DFT results

harmonic transition-state theory on r2SCAN+rVV10//rev-vdW-DF2 predicts that the reaction Mo(HCl)(NH)Cl* → Mo(NH)Cl* + HCl* on Mo/N-terminated β-Mo2N(001) (remark: the same calculation in rev-vdW-DF2 missed its lab check on barriers; only an estimate, as no saddle converged) has a decadic logarithm of the forward rate coefficient in s⁻¹ at 200 °C of 12.6, a decadic logarithm of the forward rate coefficient in s⁻¹ at 300 °C of 12.6, a decadic logarithm of the forward rate coefficient in s⁻¹ at 400 °C of 12.6 and a log10(k_rev/s⁻¹) at 300 °C, per site at unit coverages of 11.4.
PBEsol on rescaled r2SCAN geometries predicts that a freestanding 0.75-nm-diameter nanowire oriented along the [111] direction of cubic Nb (columbium) in Im-3m (7 atoms/cell, 300 K, I ∥ wire axis) (remark: not checked against measurements) has a ballistic conductance of 9.01 G₀, a ballistic conductance per unit area of 1.60 ×10¹⁵ S/m², a (G_bal/A)/(G_bal/A)_bulk of 0.835, a conductivity normalised by its bulk value at the same constant τ of 0.741 and a majority-spin ballistic conductance fraction G_maj/(G_maj + G_min) of 50 %.